Simulation summary

HSE12 gives the point defect In_Zn in Hf3OZn (space group Cmcm) (1 in 6) a density of states within about 0.4 eV of the Fermi level of 0.346 states/eV per atom. r2SCAN+SOC predicts that the point defect In_Sn in Ge4Sn (space group I41/a) (1 in 6) has a density of states within about 0.4 eV of the Fermi level of 0.145 states/eV per atom. HSE06 gives the neutral point defect Ge_i in Ba2CuGa3Ge4 (space group P-4m2) (30-atom cell) a density of states within about 0.4 eV of the Fermi level of 0.240 states/eV per atom. PBEsol gives the point defect Cu_Ru in P2Ru4Y (space group P42/mnm) (1 in 16) a density of states within about 0.4 eV of the Fermi level of 0.748 states/eV per atom. LDA gives S5Se3TaW3 (space group Cm) a density of states within about 0.4 eV of the Fermi level of 0.277 states/eV per atom. PBEsol gives CoGe4Ni3Pd4 (space group I-42m) a density of states within about 0.4 eV of the Fermi level of 0.296 states/eV per atom and an energy of mixing from PdNiGe and PdCoGe in the P4/nmm structure of -17.64 meV/atom. TASK predicts that the point defect Cu_Pd (next to 8 Pd and 4 W) in Pd7W (space group I4/mmm) (14.3% Cu) has a density of states within about 0.4 eV of the Fermi level of 0.831 states/eV per atom. r2SCAN predicts that the point defect In_Zn (6-fold site) in TaZn2 (space group P63/mmc) (1 in 24) has a density of states within about 0.4 eV of the Fermi level of 0.462 states/eV per atom. HSE06 gives La2SnY (space group P4/mmm) a density of states within about 0.4 eV of the Fermi level of 0.990 states/eV per atom, a shear modulus (Hill average) of 28.09 GPa, a Young's modulus (Hill average) of 69.94 GPa, an elastic constant C11 of 75.94 GPa, an elastic constant C12 of 22.25 GPa and an elastic constant C13 of 34.90 GPa. SCAN+rVV10 gives a neutral P vacancy (3-fold site) in MnPdP (space group P31m) (27-atom cell) a density of states within about 0.4 eV of the Fermi level of 0.558 states/eV per atom, a spin polarisation near the Fermi level of -22.31 %, a net spin moment of the cell of 28.54 μB and a largest spin moment on one atom of 3.724 μB. HSE06 predicts that the point defect S_B in CuAl2-type BCr2 (1 in 8) has a density of states within about 0.4 eV of the Fermi level of 0.510 states/eV per atom. r2SCAN predicts that Ag9Ge2IO8 (space group C2/m) has a density of states within about 0.4 eV of the Fermi level of 0.213 states/eV per atom. r2SCAN predicts that Ni2PtSc3 (space group P4/mmm) has a density of states within about 0.4 eV of the Fermi level of 0.617 states/eV per atom. BEEF-vdW gives the point defect In_Zn in BaP3Zn3 (space group Pm-3n) (1 in 12) a density of states within about 0.4 eV of the Fermi level of 0.147 states/eV per atom. LDA gives AuPd6Sn (space group P-6m2) a density of states within about 0.4 eV of the Fermi level of 0.990 states/eV per atom. HSE06 gives Ge4Sn3 (space group P-1) a density of states within about 0.4 eV of the Fermi level of 0.034 states/eV per atom. HLE17 predicts that hexagonal NTa2 (space group P-31m) has a density of states within about 0.4 eV of the Fermi level of 0.410 states/eV per atom. MGGAC gives the neutral point defect Al_i in AlMoO8Sr4 (space group Cmmm) (28-atom cell) a density of states within about 0.4 eV of the Fermi level of 0.073 states/eV per atom, a spin polarisation near the Fermi level of 100 % and a net spin moment of the cell of 4.988 μB. PBEsol gives Sn3Ge7 (space group Imm2) a density of states within about 0.4 eV of the Fermi level of 0.106 states/eV per atom. OFR2 gives the point defect Ir_Nb in C15 Co2Nb (space group Fd-3m) (1 in 8) a density of states within about 0.4 eV of the Fermi level of 1.389 states/eV per atom and a spin polarisation near the Fermi level of -15.72 %. HSE06 predicts that Sc2AgGa (space group Fm-3m) has a density of states within about 0.4 eV of the Fermi level of 0.479 states/eV per atom. LDA (VWN) predicts that AgMgO2 (space group Cmmm) has a density of states within about 0.4 eV of the Fermi level of 0.274 states/eV per atom. PBEsol gives the point defect Ag_Ni (9-fold site) in Mg3Ni4Ti (space group P4/mmm) (1 in 16) a density of states within about 0.4 eV of the Fermi level of 0.631 states/eV per atom. AM05 gives L12 MnNi3 a density of states within about 0.4 eV of the Fermi level of 1.212 states/eV per atom, a spin polarisation near the Fermi level of 26.10 % and a largest spin moment on one atom of 2.961 μB. In the lab, it shows an ordered moment of 3.18 μB (Cu3Au type, ordered, for Mn, 298 K, neutron diffraction). r2SCAN predicts that the point defect Bi_Si in Pd5Si2Y2 (space group P4/mmm) (1 in 8) has a density of states within about 0.4 eV of the Fermi level of 0.321 states/eV per atom. r2SCAN predicts that a neutral Ti vacancy (site 1 of 2) in Hf3ZrTi2N6 (space group P1) (36-atom cell) has a density of states within about 0.4 eV of the Fermi level of 0.286 states/eV per atom. HSE03 predicts that Ni7Ti5 (space group P-3m1) has a density of states within about 0.4 eV of the Fermi level of 0.912 states/eV per atom. SOGGA predicts that a neutral Ge-on-Al antisite in Co6AlGe (space group P4/mmm) (32-atom cell) has a density of states within about 0.4 eV of the Fermi level of 1.235 states/eV per atom, a spin polarisation near the Fermi level of -64.37 %, a net spin moment of the cell of 30.93 μB and a largest spin moment on one atom of 1.591 μB. PBEsol predicts that the point defect Ga_Al (site 3 of 3) in Al2Co3Mn (space group P-3m1) (1 in 12) has a density of states within about 0.4 eV of the Fermi level of 0.607 states/eV per atom, a spin polarisation near the Fermi level of 55.80 %, a net spin moment of the cell of 24.6 μB and a largest spin moment on one atom of 2.682 μB. HLE17 gives Al2Nb2Ti (space group P4/mbm) a density of states within about 0.4 eV of the Fermi level of 0.841 states/eV per atom. HISS gives the point defect Hf_Ti in TiW7 (space group P4/mmm) (1 in 4) a density of states within about 0.4 eV of the Fermi level of 0.332 states/eV per atom. r2SCAN gives Ta2Zn3Al3 (space group Pmmm) a density of states within about 0.4 eV of the Fermi level of 0.293 states/eV per atom.